First-principles data

Formula & System & Method & Remark & Result \\
\hline
In vacancy with 2 added H atoms near the amorphous HfO$_{2}$/amorphous In$_{3}$GaZn$_{2}$O$_{8}$ interface & 3.2 Å deep in a-In$_{3}$GaZn$_{2}$O$_{8}$, measured from interface 1 & HSE06 & one site in one model; the glass itself may hold the carrier; the passivant doesn't stay bonded at the defect; this method missed its lab check & defect level (+1/-1) above E$_{V}$ of a-In$_{3}$GaZn$_{2}$O$_{8}$ 0.90 eV \\
interstitial H near the interface of amorphous Al2O3 on amorphous In3GaZn2O8 & 3.2 Å into the amorphous Al2O3 from interface 1, bonded to 1 O at charge +1, bonded to 2 Al + 1 Zn at charge -1 & HISS & one site in one model; one charge is only metastable; the same calculation in HSE06 missed its lab check & defect level (+1/0) above E$_{V}$ of a-In$_{3}$GaZn$_{2}$O$_{8}$ 5.98 eV \\